Simulation summary

Compound	Symmetry	System	Theory	Remark	Result
Al3As2Sb	P3m1	-	DFT-LDA	-	mean atomic volume 24 A^3/atom
LiRuSc2	Fm-3m	-	SevenNet-0 (machine-learned potential)	without LO-TO splitting	ω_max(Γ) 341 cm-1
ordered Mg0.25Zn0.75Se	Cm	-	GGA-PBEsol	-	polycrystalline shear wave velocity 2.192 km/s; θ_D from the mean sound velocity 255.9 K
ZrSSe	-	freestanding sheet	r2SCAN meta-GGA	-	calculated electronic band gap 1.1 eV